| compound | space group | system | theory | remark | result |
|---|---|---|---|---|---|
| BaSr4InAl5 | P-6m2 | - | HISS | - | electronic DOS in a window of about ±0.4 eV centered on the Fermi energy 0.493 states/eV per atom |
| Hf5Ge3 | P6_3/mcm | - | SG4 | - | electronic DOS in a window of about ±0.4 eV centered on the Fermi energy 0.505 states/eV per atom |
| Cu6InO8Cl | Fm-3m | neutral H_{i}, 32-atom cell | HSE06 hybrid DFT | - | electronic DOS in a window of about ±0.4 eV centered on the Fermi energy 0.337 states/eV per atom |
| Zr5P2Se4 | C2/m | Pb_{Zr} (site 1 of 3), 1 in 15 | rVV10 | - | electronic DOS in a window of about ±0.4 eV centered on the Fermi energy 0.459 states/eV per atom |
| Pd2MnTe4 | I41/amd | - | r2SCAN meta-GGA | - | electronic DOS in a window of about ±0.4 eV centered on the Fermi energy 0.618 states/eV per atom; spin polarisation near the Fermi level -14.06 %; largest single-site spin moment (m_max) 3.664 μ_B |
| LaCu6Si2 | P4/mmm | neutral Cu vacancy (8-fold site), 36-atom cell | r2SCAN+SOC | - | electronic DOS in a window of about ±0.4 eV centered on the Fermi energy 0.346 states/eV per atom |
| Pt2Si | P31m | Fe_{Pt} (11-fold site), 1 in 18 | DFT (PBEsol) | - | electronic DOS in a window of about ±0.4 eV centered on the Fermi energy 0.261 states/eV per atom; spin polarisation near the Fermi level -38.21 %; total spin moment per cell 2.691 μ_B; largest single-site spin moment (m_max) 2.596 μ_B |
| Cu15In4 | P4/mmm | Pt substituting for Cu (site 2 of 6), 6.67% Pt | HSE06 hybrid DFT | - | electronic DOS in a window of about ±0.4 eV centered on the Fermi energy 0.245 states/eV per atom |
| Y2Rh5As2 | P4/mmm | Ag substituting for Rh (14-fold site), 1 in 20 | DFT (PBEsol) | - | electronic DOS in a window of about ±0.4 eV centered on the Fermi energy 0.477 states/eV per atom |
| Nb2Co3Cu | R-3m | neutral Cu vacancy, 24-atom cell | HSE06 hybrid DFT | doubtful: the cells may be in different spin or electronic states, so their differences needn't come from the stated change | electronic DOS in a window of about ±0.4 eV centered on the Fermi energy 0.502 states/eV per atom; total spin moment per cell 28.74 μ_B |
| HfCuSn | I4/mmm | Sb_{Sn}, 1 in 10 | DFT (PBEsol) | - | electronic DOS in a window of about ±0.4 eV centered on the Fermi energy 0.346 states/eV per atom |
| Pd9Au2Ag | P4/mmm | neutral v_{Au}, 24-atom cell | r2SCAN+D3(BJ)-ATM | - | electronic DOS in a window of about ±0.4 eV centered on the Fermi energy 1.090 states/eV per atom |
| Mn | P6_3/mmc | neutral v_{Mn} (site 2 of 2), 36-atom cell | r2SCAN meta-GGA | - | electronic DOS in a window of about ±0.4 eV centered on the Fermi energy 1.302 states/eV per atom |
| ordered MoAs0.75P0.25 | Pm | Sb_{As} (site 1 of 3), 1 in 12 | vdW-DF2 | - | electronic DOS in a window of about ±0.4 eV centered on the Fermi energy 0.668 states/eV per atom |
| ordered NbCu2Al0.25Ga0.75 | I4/mmm | - | DFT (PBEsol) | - | electronic DOS in a window of about ±0.4 eV centered on the Fermi energy 0.513 states/eV per atom; mixing enthalpy with respect to P4/mmm NbCu2Al and P4/mmm NbCu2Ga -1.207 meV per atom |
| ZrMo2N3 | P6_3/mcm | - | HSE12 | - | electronic DOS in a window of about ±0.4 eV centered on the Fermi energy 0.360 states/eV per atom |